Crystal	Case	Theory	Remark	Result
clean (0001) surface of ruthenium	surface Ru atom (bonded to 9 Ru, and to N of the adsorbate; 0.1 Å above the adsorbate-free surface's top heavy atom) beside intact adsorbed MeNH2, adsorbed at a surface density of 0.99 × 10¹⁴ per cm²	r2SCAN on r2SCAN+rVV10 geometries	-	atoms-in-molecules (AIM) charge on Ru in the ground state 0.11 e; Bader charge of Ru with the core hole (hole charge included) -0.18 e
bare RuAl(110)	Ru atom (bonded to 10 C) of intact adsorbed RuCp2, coverage 1.00 per nm²	r2SCAN on r2SCAN+rVV10 geometries	at best metastable, as a reacted form is lower	atoms-in-molecules (AIM) charge on Ru in the ground state 0.62 e